Within r2SCAN+rVV10, a surface Si atom (bonded to 3 N, and to C of the adsorbate; 0.1 Å below the adsorbate-free surface's top heavy atom) beside reacted C2H6 (split into C2H5 (on Si) and H (on N)) on β-Si3N4 (0001) surface without adsorbates (surface concentration Γ = 0.67 nm⁻²) (remark: the surface is metastable, as it has a lower form; other products may be lower) is found to have a shortest bond length Si-N of 1.63 Å, a longest bond length Si-N of 1.89 Å and a bond length Si-C (to the adsorbate) of 1.87 Å.